Compound, System, Method, Remark, Result
gaseous Si2H5(NiPr2), name: (diisopropylamino)disilane, G0W0@ωB97X-D3(BJ)//ωB97X-D3(BJ), not checked against measurements, "vertical ionization energy from occupied level 21 (counted from the HOMO, degenerate levels as one) 22.4 eV; vertical ionization energy from occupied level 22 (counted from the HOMO, degenerate levels as one) 23.4 eV; vertical ionization energy from occupied level 23 (counted from the HOMO, degenerate levels as one) 25.0 eV; vertical ionization energy from occupied level 24 (counted from the HOMO, degenerate levels as one) 27.8 eV"
gaseous AsCl2(NEt2), name: dichloro(diethylamino)arsine, G0W0@ωB97X-D3(BJ)//ωB97X-D3(BJ), not checked against measurements, "vertical ionization energy from occupied level 21 (counted from the HOMO, degenerate levels as one) 28.5 eV"